Calculated properties

According to HSE12s, tetragonal SnDyO [P4/nmm, #129] (remark: not the ground state) has a theoretical bandgap energy of 0.00 eV.